DFT results

With r2SCAN+rVV10, we obtain for the Bi2Sr(011) surface (P21/m) a surface energy σ of 0.57 J/m2.

Calculations on the B3CNb3(101) surface (Cmcm) with r2SCAN yield a surface energy σ of 2.38 J/m2.

With r2SCAN, we obtain for the (10-13) surface of Zr2VRe3 (P63/mmc) a surface energy σ of 2.97 J/m2.

With r2SCAN, we obtain for the HfN2Zn(011) surface (Pna21) (remark: may be polar) a surface energy σ of 1.93 J/m2.

Calculations on the Ni3ScZn9(021) surface (C2/m) (spin polarization neglected) with r2SCAN yield a surface energy σ of 1.38 J/m2.

Calculations on the (102) surface of Sr2Ti2O5 (P4/mmm) with r2SCAN yield a surface energy σ of 1.11 J/m2.

Calculations on the Pd2Si2Th(103) surface (I4/mmm) with r2SCAN yield a surface energy σ of 1.43 J/m2.

Calculations on the Al2Au2La(100) surface (P4/nmm) with r2SCAN yield a surface energy σ of 1.26 J/m2.

With r2SCAN+rVV10, we obtain for the Ag2BeSe4Sn(001) surface (I-42m) (remark: may be polar) a surface energy σ of 1.13 J/m2.

With PBEsol, we obtain for the Al2Pd13(113) surface (P-1) a surface energy σ of 1.65 J/m2.

Calculations on the Ag3Ge4La12LiS28(10-10) surface (P3) with r2SCAN yield a surface energy σ of 0.65 J/m2.

With r2SCAN, we obtain for the Hf2N4Zr(001) surface (Pnma) a surface energy σ of 1.47 J/m2.

Calculations on the pyrochlore lutetium stannate(111) surface with r2SCAN (remark: may be polar) yield a surface energy σ of 1.56 J/m2.

With r2SCAN, we obtain for the Ba3O9Ru2(11-26) surface (R-3c) a surface energy σ of 0.54 J/m2.

Calculations on the (210) surface of Ta2Ge (Pnma) with r2SCAN yield a surface energy σ of 2.08 J/m2.

With r2SCAN, we obtain for the (310) surface of luzonite-type In3GaAs4 (P-43m) a surface energy σ of 0.82 J/m2.

With r2SCAN+rVV10, we obtain for the Cu2Te3Tl(101) surface (Cc) a surface energy σ of 0.50 J/m2.

Calculations on the Li2O2Pt(001) surface (Immm) with r2SCAN yield a surface energy σ of 0.78 J/m2.

With r2SCAN, we obtain for the Cu3S3Y(0001) surface (R-3) a surface energy σ of 0.43 J/m2.

With r2SCAN, we obtain for the Ca2Cd2P3(111) surface (C2/m) a surface energy σ of 0.64 J/m2.

Calculations on the (100) surface of ZrPt (Pm-3m) with r2SCAN yield a surface energy σ of 1.33 J/m2.

With r2SCAN, we obtain for the (10-12) surface of Fe3GaSi2 (P-3m1) (no spin) a surface energy σ of 2.09 J/m2.

Calculations on the S3SiTl2(011) surface (P-1) with r2SCAN+rVV10 yield a surface energy σ of 0.22 J/m2.

Calculations on the (010) surface of Mg3TeSe2 (Cmc21) with r2SCAN+rVV10 yield a surface energy σ of 0.53 J/m2.

With r2SCAN+rVV10, we obtain for the (110) surface of Ba4GeAs4 (P-43n) a surface energy σ of 0.91 J/m2.

With r2SCAN, we obtain for the Ba8GeO48Sr8Ti15(112) surface (I4mm) a surface energy σ of 1.47 J/m2.

Calculations on the AlPtSr2(0001) surface (R3m) with r2SCAN+rVV10 yield a surface energy σ of 0.35 J/m2.

With r2SCAN, we obtain for the L12 Pt3Y(110) surface a surface energy σ of 1.88 J/m2.

With r2SCAN+rVV10, we obtain for the BiIn3Te3(010) surface (Cm) a surface energy σ of 0.39 J/m2.

Calculations on the (100) surface of Pd2AuBi (P4/mmm) with r2SCAN+rVV10 yield a surface energy σ of 1.01 J/m2.

With r2SCAN, we obtain for the (0001) surface of NbV2C2 (R-3m) a surface energy σ of 2.28 J/m2.

Calculations on the AgGaMgSe3(51-2) surface (Cm) with r2SCAN yield a surface energy σ of 0.41 J/m2.